First-principles data

AgTcCl6 (C2/m, No. 12); r²SCAN+rVV10; first-neighbor distance r(Tc–Cl) 2.32 Å; first-neighbor distance r(Ag–Cl) 2.49 Å
NiPd9Cu2 (P4/mmm, No. 123); r2SCAN; first-neighbor distance r(Ni–Pd) 2.70 Å; shortest Pd–Pd bond length 2.70 Å; first-neighbor distance r(Pd–Cu) 2.71 Å
Sr2CaPt7Al2 (R-3m, No. 166); r2SCAN; first-neighbor distance r(Pt–Al) 2.49 Å; shortest Pt–Pt bond length 2.78 Å; first-neighbor distance r(Ca–Al) 3.23 Å; first-neighbor distance r(Sr–Pt) 3.23 Å
C6H10Cl2N2O (P-1, No. 2); r²SCAN+rVV10; first-neighbor distance r(H–O) 0.99 Å; first-neighbor distance r(H–N) 1.03 Å; first-neighbor distance r(C–H) 1.08 Å; first-neighbor distance r(C–O) 1.35 Å; shortest C–C bond length 1.38 Å; first-neighbor distance r(H–Cl) 2.01 Å
scheelite-type NaCeMo2O8 (I-4, No. 82); r²SCAN+U; first-neighbor distance r(Mo–O) 1.78 Å; first-neighbor distance r(Ce–O) 2.47 Å; first-neighbor distance r(Na–O) 2.51 Å
Pr3MnBi5 (P63/mcm, No. 193); r²SCAN+rVV10; first-neighbor distance r(Mn–Bi) 2.96 Å; shortest Bi–Bi bond length 3.23 Å; first-neighbor distance r(Pr–Bi) 3.24 Å
Ba3Pb2(BO3)3Cl (C2221, No. 20); r2SCAN; first-neighbor distance r(B–O) 1.38 Å; first-neighbor distance r(Pb–O) 2.30 Å; first-neighbor distance r(Ba–O) 2.68 Å; first-neighbor distance r(Pb–Cl) 3.16 Å
Ir11Zn6B5 (Pmm2); r2SCAN; first-neighbor distance r(Ir–B) 2.09 Å; shortest Zn–Zn bond length 2.51 Å; first-neighbor distance r(Ir–Zn) 2.61 Å; first-neighbor distance r(Zn–B) 2.61 Å
Sr2MgPt3As4 (P-4m2, No. 115); r2SCAN; first-neighbor distance r(Pt–As) 2.52 Å; first-neighbor distance r(Mg–As) 2.67 Å; first-neighbor distance r(Sr–As) 3.34 Å
Cu2AuF6 (C2/c, No. 15); r2SCAN; first-neighbor distance r(Cu–F) 1.86 Å; first-neighbor distance r(Au–F) 2.09 Å
La8IrPt2 (C2/m, No. 12); r2SCAN; first-neighbor distance r(La–Ir) 2.80 Å; first-neighbor distance r(La–Pt) 3.01 Å
CuMnIn4Se8 (R3m, No. 160); r²SCAN+rVV10; first-neighbor distance r(Cu–Se) 2.44 Å; first-neighbor distance r(In–Se) 2.59 Å; first-neighbor distance r(Mn–Se) 2.62 Å
YAu2Ga (R-3m, No. 166); r2SCAN; first-neighbor distance r(Au–Ga) 2.77 Å; first-neighbor distance r(Y–Au) 2.99 Å
EuCo2Ga3 (Cmcm, No. 63); r2SCAN; first-neighbor distance r(Co–Ga) 2.41 Å; first-neighbor distance r(Eu–Ga) 3.19 Å
LaRu2B6 (Immm); r2SCAN; shortest B–B bond length 1.76 Å; first-neighbor distance r(Ru–B) 2.14 Å; first-neighbor distance r(La–B) 2.88 Å
Ti5In (Cmmm, No. 65); r2SCAN; shortest Ti–Ti bond length 2.83 Å; first-neighbor distance r(Ti–In) 2.92 Å
LaYMgAg (F-43m, No. 216); r2SCAN; first-neighbor distance r(La–Ag) 3.30 Å; first-neighbor distance r(La–Mg) 3.30 Å; first-neighbor distance r(Y–Mg) 3.30 Å
MoP4O12 (P-1); r²SCAN+U; first-neighbor distance r(P–O) 1.45 Å; first-neighbor distance r(Mo–O) 1.98 Å
Mo2RhB2 (Immm, No. 71); r2SCAN; shortest B–B bond length 1.79 Å; first-neighbor distance r(Rh–B) 2.18 Å; first-neighbor distance r(Mo–B) 2.32 Å
LaAg2Al4Si (P4/nmm); r2SCAN; first-neighbor distance r(Ag–Si) 2.48 Å; first-neighbor distance r(Al–Si) 2.59 Å; first-neighbor distance r(Ag–Al) 2.61 Å; first-neighbor distance r(La–Si) 3.32 Å
Sc4NiPt2 (R-3m, No. 166); r2SCAN; first-neighbor distance r(Sc–Pt) 2.76 Å; first-neighbor distance r(Sc–Ni) 2.79 Å
Mg8AuZn2 (Immm, No. 71); r2SCAN; first-neighbor distance r(Mg–Zn) 2.80 Å; first-neighbor distance r(Mg–Au) 2.82 Å; shortest Mg–Mg bond length 2.94 Å
LiGa2SnBr5 (Cmc21, No. 36); r²SCAN+rVV10; first-neighbor distance r(Li–Br) 2.49 Å; first-neighbor distance r(Sn–Br) 2.75 Å; first-neighbor distance r(Ga–Br) 2.87 Å
Sr8Ga7 (P213, No. 198); r2SCAN; shortest Ga–Ga bond length 2.62 Å; first-neighbor distance r(Sr–Ga) 3.24 Å